Simulation summary

* amorphous In-Ga-Zn oxide (In:Ga:Zn = 2:1:1), In atom (bonded to 5 O and 1 H; to 5 O without the defect; 1.82 Å from the defect) at an O vacancy holding one H (charge +1; as H on metal; the missing O was bonded to 1 In, 1 Ga and 2 Zn; nearest metals In at 1.9 Å, Zn at 2.0 Å, Zn at 2.1 Å, Ga at 2.2 Å and Ga at 3.6 Å): DFT (r2SCAN) (remark: such values missed their lab check, which had only other elements; a learned potential made the glass) ¹¹⁵In quadrupole coupling C_Q (eQV_zz/h) -299 MHz, EFG asymmetry parameter η 0.09
* InGaZnO4 in the amorphous phase, In atom (bonded to 6 O; 3.95 Å from the defect) at interstitial H (charge -1; as a hydroxyl; nearest metals Zn at 2.4 Å, Zn at 2.6 Å, In at 2.8 Å, In at 2.8 Å and In at 2.9 Å): HSE06 on r²SCAN geometries (remark: such values missed their lab check, which had only other elements; a learned potential made the glass; it may ionize in a larger cell; metals trap two of the electrons, and in HSE06 such forms are almost never as stable as charge +1) ¹¹⁵In quadrupole coupling C_Q (eQV_zz/h) 254 MHz